Calculated properties

## Mo(110) (clean), band of the rock of CH3 bonded to N (the highest in wavenumber of 4 such; one mode per cell) at the reacting site before the step NMe2* + H* → HNMe2 (earlier: HNMe2 dissociates at a bond to H), 1.1 nm² supercell
r2SCAN+rVV10 results
fraction of the band's vibrational character from the assigned motion: 74 %

## amorphous 1:3:2 indium-gallium-zinc oxide, O atom (bonded to 3 Ga and 1 Zn; 2.65 Å from the defect) at an O vacancy holding two H (charge +2; as one H on metal and a hydroxyl; the missing O was bonded to 1 Ga and 3 Zn; nearest metals Zn at 1.8 Å, Zn at 1.9 Å, Ga at 2.2 Å, Zn at 2.9 Å and Ga at 3.3 Å)
r²SCAN results
remark: such values missed their lab check; a learned potential made the glass
¹⁷O quadrupolar coupling constant C_Q: 2.52 MHz
quadrupolar asymmetry: 0.57

## wurtzite aluminum nitride, H–B defect pair (H_i–B_Al), spin state with total moment 0 μB for defect charge +1 and 1 μB for defect charge 0
r²SCAN results
remark: one charge is never the lowest (negative U); such values missed their lab check
emission linewidth at 0 K for hole capture by the 0 charge state: 0.79 eV

## adsorbate-free β-phase Ga2O3(010), ordered monolayer of the sulfonic acid C6H6O3S (R-SO3H → RSO3* + H*, R = phenyl, H* on a surface anion), surface density 2.91 molecules per nm², 2 in each cell
r2SCAN+rVV10 on rev-vdW-DF2 geometries results
remark: this kind of calculation missed its lab check; such changes were mostly too negative
Φ_coated − Φ_uncoated (step in E_vac at zero band bending): -0.82 eV

## (-111) HfF4 surface, reaction Hf* + 4 F* + 3 CH4(g) → Hf vacancy + HfF(CH3)3(g) + 3 HF(g) at a top Hf atom (originally bonded to 6 F), surface unit cell of 1.78 nm²
RPBE//r2SCAN+rVV10 results
remark: r2SCAN+rVV10 missed its lab check on which materials etch
overall reaction energy, normalised to the number of atoms removed: 8.17 eV

## amorphous Ga-Zn oxide (Ga:Zn = 1:5), Zn atom (bonded to 5 O; 3.39 Å from the defect) at interstitial H (charge -1; as H on metal; nearest metals Zn at 1.6 Å, Zn at 1.8 Å, Zn at 3.0 Å, Zn at 3.0 Å and Zn at 3.2 Å)
r²SCAN results
remark: not checked against measurements; a learned potential made the glass; usually not the lowest form at this charge; without the cell's charged background, about 0.2 eV higher per unit of positive charge; with the core hole its sign may differ
initial-state Zn 1s core-level binding energy shift relative to the Zn average in the defect-free film: -0.44 eV
initial-state ΔBE(Zn 1s) vs. the same atom without the defect: -0.25 eV

## clean β-Si3N4(0001) slab, N atom (bonded to H and 2 Si, and to Si of the surface) of intact adsorbed SiMe3(NHSiMe3), adsorbed at a surface density of 0.67 × 10¹⁴ per cm²
r2SCAN+rVV10 results
remark: the surface is metastable, as it has a lower form; at best metastable, as a reacted form is lower
N–H bond length: 1.03 Å
minimum bond distance r_min(N–Si): 1.88 Å
length of the longest nitrogen–silicon bond: 1.89 Å
N(adsorbate)-Si(surface) bond distance: 1.89 Å
height relative to the topmost heavy atom of the surface before adsorption: 1.6 Å

## amorphous In-Ga-Zn oxide (In:Ga:Zn = 3:2:1), O atom (bonded to 1 In and 2 Ga; 1.93 Å from the defect) at interstitial H (charge +1; as a hydroxyl; nearest metals Ga at 2.4 Å, In at 2.6 Å, Ga at 2.7 Å, Ga at 2.7 Å and In at 3.2 Å)
LAK on r2SCAN geometries results
remark: such values missed their lab check; a learned potential made the glass
¹⁷O quadrupolar coupling constant C_Q: 5.25 MHz

## the reaction SiHC(CH3)(NCH3)2* → SiC(CH3)(NCH3)2* + H* on Co(0001)
optB88-vdW//rev-vdW-DF2 results
remark: the same calculation in rev-vdW-DF2 missed its lab check
activation barrier relative to the adsorbed reactant: 0.08 eV

## wurtzite gallium nitride, N–Ge defect pair (N_i–Ge_Ga), most stable geometry for each charge state
DD-r2SCAN results
remark: the pair may not be bound; not checked against measurements
relaxation volume (charge state +2, electron reservoir at the VBM): 12.8 Å^3
relaxation volume in charge state +2 with the Fermi level at the conduction band minimum: 24.8 Å^3
∂E^f/∂ε_biax, (001) plane, tensile ε > 0, q = +2, EF = VBM: -294 meV/%
strain derivative of the defect formation energy for uniaxial stress along [100] (tensile strain positive), charge state +2, EF at the VBM, minimum over defect orientations: -118 meV/%
max. dE_f/dε over orientations (uniaxial stress ∥ [100], tensile ε > 0, q = +2, EF = E_VBM): -60 meV/%

## non-crystalline Ga-Zn oxide of metal composition Ga:Zn = 2:1, O atom (bonded to 2 Ga and 1 Zn; 3.35 Å from the defect) at interstitial H (charge +1; as a hydroxyl; nearest metals Zn at 2.4 Å, Ga at 2.4 Å, Ga at 2.6 Å, Zn at 2.6 Å and Ga at 2.8 Å)
HSE06 on r2SCAN geometries results
remark: such values missed their lab check; a learned potential made the glass; includes a lasting rearrangement of the glass
¹⁷O quadrupolar coupling constant C_Q: 5.60 MHz

## P on the Ni site at the coincidence interface between NiAl(110) and O-terminated α-quartz SiO2(0001), solute occupying an Ni site 2.2 Å from the interface plane, one per 1.74 nm², surface cells matched 15:8, rotated by 30°, SiO2 strained 2.9% and 0.8%
r²SCAN results
remark: not checked against measurements; an idealized interface, with no sites tried inside the SiO2; the partner has distorted; the solute relaxes over 1 Å off that site
E_seg vs. substitutional solute in bulk NiAl (E_seg < 0: segregation favored): -2.60 eV

## short-circuited W(110)/HfO2(001)/W(110) capacitor with a polar Pca2_1 film, 8 cation planes thick, bcc W strained to fit the film, abrupt single-domain model, polarization counted from cubic fluorite, with 1/2 O removed for each outermost cation at its top interface, polarized away from the top interface
r2SCAN+rVV10 results
remark: not checked against measurements
internal electric field along the film normal (positive along the polarization): 3.1 MV/cm

## aqueous complex formation ([Co(H2O)6]^2+ + C5HF6O2^- = [Co(C5HF6O2)(H2O)4]^+ + 2 H2O), ligand, in any protonation state: hexafluoroacetylacetonate
PBE0-D3(BJ)/SMD//B3LYP-D4 with no outer waters results
remark: the same calculation in ωB97M-V/SMD missed its lab check; the method's mean absolute error on like measurements is 10.0 log units
log K for binding at 25 °C: 7.3

## amorphous In-Ga-Zn oxide (In:Ga:Zn = 2:3:1), In atom (bonded to 6 O; to 5 O without the defect; 3.80 Å from the defect) at an O vacancy (charge +2; the missing O was bonded to 1 In, 1 Ga and 1 Zn; nearest metals Zn at 1.7 Å, Ga at 1.9 Å, In at 2.3 Å, Ga at 3.5 Å and Ga at 3.8 Å)
r²SCAN results
remark: not checked against measurements; a learned potential made the glass; without the cell's charged background, about 0.2 eV higher per unit of positive charge; with the core hole its sign may differ
initial-state In 1s core-level binding energy shift relative to the In average in the defect-free film: -0.24 eV
initial-state ΔBE(In 1s) vs. the same atom without the defect: 0.05 eV

## Co(tmeda)Cl2 adsorbed on Co/Si-terminated CoSi2(110), tmeda: tetramethylethylenediamine
detailed balance with unit sticking on optB88-vdW//rev-vdW-DF2 results
remark: the same calculation in rev-vdW-DF2 missed its lab check on binding energies; some starts fell apart, so it may be short-lived
log10 k_des (s⁻¹) at 200 °C: -5.0
log10 k_des (s⁻¹) at 300 °C: -0.6
log10 k_des (s⁻¹) at 400 °C: 2.4